Calculated properties

compound & case & method & remark & O 1s XPS binding energy shift (initial-state approximation) referenced to the mean of all O sites in the defect-free film [eV] & initial-state O 1s core-level binding energy shift relative to the same atom in the defect-free structure [eV] \\
\hline
amorphous InGaZnO_x (In/Ga/Zn molar ratio 3/2/1) & O atom (bonded to 2 In, 1 Ga and 1 Zn; 3.26 Å from the defect) at an O vacancy (charge +2; the missing O was bonded to 1 In, 1 Ga and 1 Zn; nearest metals In at 2.2 Å, Ga at 2.5 Å, Zn at 2.7 Å, Zn at 2.7 Å and In at 3.5 Å) & r²SCAN & not checked against measurements; a learned potential made the glass; without the cell's charged background, about 0.2 eV higher per unit of positive charge; with the core hole its sign may differ & 0.69 & 0.07 \\
amorphous GaZnO_x (Ga/Zn = 5/1) & O atom (bonded to 3 Ga; 2.68 Å from the defect) at interstitial H (charge -1; as H on metal; nearest metals Zn at 1.7 Å, Ga at 1.7 Å, Zn at 2.8 Å, Ga at 3.1 Å and Ga at 3.1 Å) & r²SCAN & not checked against measurements; a learned potential made the glass; usually not the lowest form at this charge; without the cell's charged background, about 0.2 eV higher per unit of positive charge; with the core hole its sign may differ & -0.34 & -0.31 \\
amorphous InZnO_x (In/Zn = 1/1) & O atom (bonded to 4 In; 3.00 Å from the defect) at an O vacancy (charge 0; the missing O was bonded to 2 In and 2 Zn; nearest metals In at 1.7 Å, In at 2.0 Å, Zn at 2.1 Å, Zn at 2.5 Å and In at 3.6 Å) & r²SCAN & not checked against measurements; a learned potential made the glass; with the core hole its sign may differ & -0.13 & 0.05 \\
amorphous InGaZnO_x (In/Ga/Zn molar ratio 1/4/1) & O atom (bonded to 1 In and 2 Ga; 3.43 Å from the defect) at interstitial H (charge -1; as H on metal; nearest metals In at 1.9 Å, In at 2.1 Å, Ga at 2.8 Å, In at 3.0 Å and Ga at 3.0 Å) & r²SCAN & not checked against measurements; a learned potential made the glass; usually not the lowest form at this charge; without the cell's charged background, about 0.2 eV higher per unit of positive charge; with the core hole its sign may differ & -0.35 & 0.06 \\